Computed values

Calculations on a (010)-oriented Mg2PtPd3 surface [Cmmm] (thickness t = 12.1 Å) with HSEsol yield a calculated band gap of 0.00 eV.